## Ge5Si3 (Cm), +4.5% uniaxial strain along [100]
DFT-PBEsol results
lattice constant a: 13.69 Å
lattice constant b: 3.936 Å
lattice constant c: 6.794 Å
density: 4.135 g/cm³
mean distance to the nearest neighbour: 2.419 Å
shortest distance from Si to its first shell of neighbours: 2.387 Å

## tetragonal Hf2ZrSiO8 (I-4m2, no. 119)
DFT-PBEsol results
mean electron effective mass: 0.58 m_e

## orthorhombic PHF2 (P212121, no. 19), (001) in-plane biaxial strain of -2%
r²SCAN+D3(BJ) results
remark: doubtful
mean electron effective mass: 0.72 m_e

## hexagonal In2GaAlSe6 (P-6m2, no. 187)
DFT-PBE results
volume: 25.4 Å³/atom

## La5YO9 (R3), +3.6% biaxial strain in the (0001) plane
DFT-PBE results
lattice constant a: 6.991 Å
lattice constant c: 17.60 Å
density: 6.203 g/cm³
mean distance to the nearest neighbour: 2.390 Å
shortest distance from La to its first shell of neighbours: 2.323 Å
longest distance from La to its first shell of neighbours: 2.874 Å

## tetragonal BaLi2Se2 (I4/mmm, no. 139)
DFT-PBEsol results
remark: doubtful
mean electron effective mass: 0.46 m_e

## monoclinic Zn2HgSn (Cm, no. 8)
DFT-PBEsol results
density of states at the Fermi level: 0.328 states/eV per atom

## InI (F-43m)
SCAN results
energy relative to the Cmcm structure: 199.1 meV/atom